CdCl2-type CoCl2 (R-3m), sheet, 2 layers
functional: r²SCAN+rVV10
energy of cleavage: 0.24 J/m^2

Hf3S2Se2Te2 (#5), two-dimensional (2D) nanosheet, 2 layers
functional: HSE06+D3
energy of cleavage: 0.24 J/m^2

MgSn2O3 (Pmmn), sheet, 1 layer
functional: rVV10
energy of cleavage: 0.31 J/m^2

PtSSe (#164), two-dimensional (2D) nanosheet, 2 layers
functional: optB88-vdW
energy of cleavage: 0.57 J/m^2

AgCoCl3 (#36), two-dimensional (2D) nanosheet, 1 layer
functional: HSE06+D3
remark: not the ground state
energy of cleavage: 0.15 J/m^2

NbWS4 (#8), two-dimensional (2D) nanosheet, 2 layers
functional: rev-vdW-DF2
energy of cleavage: 0.43 J/m^2

RhTeBr (C2/m), sheet, 1 layer
functional: r²SCAN+D3(BJ)-ATM
energy of cleavage: 0.25 J/m^2

ZrTi3Te8 (#166), two-dimensional (2D) nanosheet, 3 layers
functional: rVV10
energy of cleavage: 0.42 J/m^2

As2OS2 (#1), two-dimensional (2D) nanosheet, 1 layer
functional: SevenNet-0+D3(BJ) (machine-learned potential)
energy of cleavage: 0.35 J/m^2

Sb3AsS6 (#26), two-dimensional (2D) nanosheet, 1 layer
functional: vdW-DF2
energy of cleavage: 0.37 J/m^2

NaTaOCl4 (#12), two-dimensional (2D) nanosheet, 1 layer
functional: rev-vdW-DF2
energy of cleavage: 0.20 J/m^2

Mo2SSeTe2 (#8), two-dimensional (2D) nanosheet, 1 layer
functional: PET-MAD-S 1.6+D3(BJ) (machine-learned potential)
energy of cleavage: 0.45 J/m^2